DFT results

formula	system	theory	r_min(Cr–C), charge state q = +3 [Å]	r_min(Cr–C), charge state q = +2 [Å]	r_min(Cr–C), charge state q = +1 [Å]
beta-SiC	interstitial chromium atom (Crᵢ)	DD-RSH-CAM	1.91	1.93	1.98